Simulation summary

Task: estimate the HSE06 ΔSCF on r2SCAN+rVV10 geometries result for a surface O atom (bonded to 2 Hf, and to Si of the adsorbate; 1.3 Å below the adsorbate-free surface's top heavy atom) beside intact adsorbed SiMe2Cl2 on amorphous HfO2 surface with OH at an areal density of 6.7 nm⁻² (coverage 0.84 × 10¹⁴ cm⁻²) (remark: its lab check passed, but had no case like this; one small patch, and a learned potential made the glass; at best metastable, as a reacted form is lower; a bond of the surface opens).
Answer: E_B(O 1s) (adsorbate-free surface E_vac = 0, calibrated to one experimental line) 535.75 eV and XPS chemical shift of O 1s from the substrate component 1.40 eV